First-principles data

Compound & Symmetry & Functional & Bulk modulus B0 [GPa] \\
\hline
As3Co2Mn3Ru & Amm2 & DFT-r2SCAN & 133 \\
Al4PdSc5 & P4/mmm & DFT-r2SCAN & 88 \\
Ge3NiY & Cmmm & DFT-r2SCAN & 107 \\
Ho2S3 & Pnma & DFT-r2SCAN & 87 \\